Calculated properties

| formula | system | functional | remark | E(2 OH) − E(intact molecule) [eV] |
|---|---|---|---|---|
| one added water molecule (whole or as two hydroxyls) in amorphous Ga-Zn oxide (Ga:Zn = 5:1) | at a site beside a void where it rests at charge 0 as two hydroxyls, with O bonded to Ga at 1.93 Å, Ga at 2.11 Å, Ga at 2.11 Å, and O bonded to Ga at 1.93 Å, Ga at 1.97 Å | HISS | a learned potential made the glass; not checked against measurements, and a related check on crystals missed; one site in one model | -0.09 |